Ba2Sn2Se3Te3 (space group P-6m2, No. 187), at 2 GPa / LDA / V/N: 29 A^3/atom
In2Ga3AlP6 (space group P3m1) / GFN1-xTB (tight binding) / VRH shear modulus G: 33.79 GPa / Hill-averaged Young's modulus: 87.47 GPa / C11: 118.3 GPa / C12: 47.25 GPa / C13: 42.41 GPa / C33: 137.4 GPa
SnGe4C (space group P2_1, No. 4) / GGA-PBEsol / orientationally averaged effective hole mass (harmonic average): 0.158 m_0
CuO (space group P4/nmm) / LDA / near-Fermi-level density of states (DOS, window half-width ≈ 0.4 eV): 0.485 states/eV per atom
C15 SrPd2 (space group Fd-3m, No. 227), on the lattice of SrRh2 / RPBE / near-Fermi-level density of states (DOS, window half-width ≈ 0.2 eV): 0.390 states/eV per atom
LiCuO (space group Cmcm) / PBE0 / calculated electronic band gap: 2.8 eV
Pb4C3Ge (space group P-4m2, No. 115) / GGA-PBEsol (remark: doubtful) / near-Fermi-level density of states (DOS, window half-width ≈ 0.2 eV): 0.158 states/eV per atom
cristobalite-like GeSe2 (space group I-42d), -2.4% uniaxial strain along [100] / GGA-PBEsol / electron band mass: 0.50 m_0